Simulation summary

When monoclinic Sr$_{2}$MgZr$_{3}$N$_{6}$ [C2/m] is calculated with r2SCAN meta-GGA (remark: doubtful: the cell and its end members may not have kept one structure), the SrZrN$_{2}$–MgZrN$_{2}$ mixing energy (R$\bar{3}$m endmembers as reference) is 73.62 meV atom⁻¹.